Computed values

- gas-phase dissociative ionization e⁻ + NiCl2(NHMe2) → NiCl2⁺ + HNMe2 + 2 e⁻: r2SCAN-D4//ωB97X-D3(BJ) (remark: not checked against measurements; a ground state's spin is unsure) 0 K thermochemical limit for the reaction 12.77 eV
- dissociative ionization of gaseous SiH2Br into SiHBr + H⁺ + 2 e⁻ by electron impact: r2SCAN-D4//ωB97X-D3(BJ) (remark: not checked against measurements) 0 K thermochemical limit for the reaction 16.34 eV
- gas-phase dissociative electron attachment e⁻ + AlMe2(SiMe3) → AlMe(SiMe3) + CH3⁻: B2GP-PLYP-D3(BJ)//ωB97X-D3(BJ) (remark: not checked against measurements) 0 K thermochemical limit for the reaction 3.38 eV
- gas-phase ion-pair formation e⁻ + BMe2Br → BMe2⁺ + Br⁻ + e⁻: B2GP-PLYP-D3(BJ)//ωB97X-D3(BJ) (remark: not checked against measurements) 0 K thermochemical limit for the reaction 7.26 eV
- gas-phase dissociative electron attachment e⁻ + SnH3(NEt2) → SnH2(NEt2)⁻ + H: B2GP-PLYP-D3(BJ)//ωB97X-D3(BJ) (remark: not checked against measurements) 0 K thermochemical limit for the reaction 1.09 eV
- loss of F⁻ from MoHF on gas-phase electron attachment to leave neutral MoH: r2SCAN-D4//ωB97X-D3(BJ) (remark: not checked against measurements) 0 K thermochemical limit for the reaction 1.77 eV
- dissociative ionization of gaseous PHCl2 into PCl2 + H⁺ + 2 e⁻ by electron impact: PBE0-D3(BJ)//ωB97X-D3(BJ) (remark: not checked against measurements) 0 K thermochemical limit for the reaction 16.54 eV
- the gas-phase dissociative ionization e⁻ + ZrClI → ZrCl + I⁺ + 2 e⁻: ωB97M-V//ωB97X-D3(BJ) (remark: not checked against measurements; includes a large, rough spin-orbit shift; a ground state's spin is unsure) 0 K thermochemical limit for the reaction 14.13 eV
- gas-phase ion-pair dissociation e⁻ + SnCl2(AsH3) → SnCl(AsH3)⁺ + Cl⁻ + e⁻: r2SCAN-D4//ωB97X-D3(BJ) (remark: not checked against measurements) 0 K thermochemical limit for the reaction 6.90 eV
- the gas-phase dissociative ionization e⁻ + LaCl3(NHMe2) → LaCl2(NHMe2) + Cl⁺ + 2 e⁻: PBE0-D3(BJ)//ωB97X-D3(BJ) (remark: not checked against measurements) 0 K thermochemical limit for the reaction 18.55 eV
- gas-phase dissociative ionization e⁻ + IrCp(C2H4)(CO) → Ir(C2H4)(CO)⁺ + Cp + 2 e⁻: B2GP-PLYP-D3(BJ)//ωB97X-D3(BJ) (remark: not checked against measurements) 0 K thermochemical limit for the reaction 12.11 eV
- gas-phase dissociative electron attachment e⁻ + WCp2H2 → WCpH2 + Cp⁻: ωB97M-V//ωB97X-D3(BJ) (remark: not checked against measurements; a ground state's spin is unsure) 0 K thermochemical limit for the reaction 3.59 eV
- gas-phase ion-pair formation e⁻ + Zr(SiMe3)Cl3 → ZrCl3⁻ + SiMe3⁺ + e⁻: r2SCAN-D4//ωB97X-D3(BJ) (remark: not checked against measurements; a ground state's spin is unsure) 0 K thermochemical limit for the reaction 7.27 eV
- gas-phase ion-pair formation e⁻ + GeCl(NMe2) → GeCl⁺ + NMe2⁻ + e⁻: CCSD(T)//ωB97X-D3(BJ) (remark: not checked against measurements) 0 K thermochemical limit for the reaction 10.29 eV
- dissociative ionization of gaseous RuO2H2 into RuO2H + H⁺ + 2 e⁻ by electron impact: PBE0-D3(BJ)//ωB97X-D3(BJ) (remark: not checked against measurements) 0 K thermochemical limit for the reaction 16.53 eV
- gas-phase ion-pair formation e⁻ + nOctSH → CH2CH2CH2CH2CH2CH2SH⁻ (rearranged) + C2H5⁺ + e⁻, parent molecule: 1-octanethiol: B2GP-PLYP-D3(BJ)//ωB97X-D3(BJ) (remark: not checked against measurements) 0 K thermochemical limit for the reaction 9.20 eV
- gas-phase dissociative ionization e⁻ + RhCp(CO)(OH2) → Rh(CO)(OH2) + Cp⁺ + 2 e⁻: ωB97M-V//ωB97X-D3(BJ) (remark: not checked against measurements) 0 K thermochemical limit for the reaction 11.10 eV
- gas-phase dissociative ionization e⁻ + AlMe3(py) → AlMe3 + pyridine⁺ + 2 e⁻, py: pyridine: ωB97M-V//ωB97X-D3(BJ) (remark: not checked against measurements) 0 K thermochemical limit for the reaction 10.20 eV
- gas-phase dissociative ionization e⁻ + Ru(allyl)Br(CO)3 → RuBr(CO)3⁺ + allyl + 2 e⁻: r2SCAN-D4//ωB97X-D3(BJ) (remark: not checked against measurements) 0 K thermochemical limit for the reaction 10.32 eV
- SF⁺ + SF + 2e⁻ channel in electron ionization of gaseous S2F2, parent molecule: disulfur difluoride: B2GP-PLYP-D3(BJ)//ωB97X-D3(BJ) (remark: not checked against measurements) 0 K thermochemical limit for the reaction 13.26 eV
- electron-induced cleavage of a free GaH(OH)2 molecule into neutral GaH(OH), the OH⁺ fragment ion and 2 outgoing electrons: PBE0-D3(BJ)//ωB97X-D3(BJ) (remark: not checked against measurements) 0 K thermochemical limit for the reaction 17.26 eV
- gas-phase dissociative electron attachment e⁻ + SiCl(OEt) → Si(OEt)⁻ + Cl: ωB97M-V//ωB97X-D3(BJ) (remark: not checked against measurements) 0 K thermochemical limit for the reaction 4.41 eV
- the gas-phase dissociative ionization e⁻ + RhCl2(NH2) → RhCl2 + NH2⁺ + 2 e⁻: B2GP-PLYP-D3(BJ)//ωB97X-D3(BJ) (remark: not checked against measurements; a ground state's spin is unsure) 0 K thermochemical limit for the reaction 13.55 eV
- reaction Zn(CF3)(g) + e⁻ → Zn(g) + CF3⁺(g) + 2e⁻: ωB97M-V//ωB97X-D3(BJ) (remark: not checked against measurements) 0 K thermochemical limit for the reaction 9.65 eV